Crystal  Symmetry  Theory  Degree of spin polarisation around E_F [%]  Largest local magnetic moment (spin contribution) [μ_B]
intermetallic CeCuIn2  No. 63  PBEsol  81.12  0.699